Computed values

crystal & system & theory & remark & formation energy relative to 0.5 perovskite CaTiO3 + 0.5 perovskite LaScO3 [meV per formula unit] \\
\hline
perovskite (CaTiO3)_8 containing 4 Ca-site La and 4 Ti-site Sc & single SQS, relaxed to zero stress & DFT (PBEsol) & not checked against measurements; the perovskite cell's tilts and polarity may come from its cation order & 62.4 \\